Computed values

[LDA] ordered Co2FeAl0.5Ga0.5 [Pmmn], m/n superlattice, m = 2, n = 2: magneto-crystalline anisotropy energy (MAE) per volume (positive values favour an easy axis) = 0.004 MJ/m³, orbital contribution to the magnetic moment of the most magnetic element = 0.052 μ_B, polycrystalline Poisson's ratio ν (Hill average) = 0.304, longitudinal sound velocity v_l (polycrystalline) = 6.585 km/s, shear sound speed (polycrystalline) = 3.494 km/s, θ_D^el = 526.4 K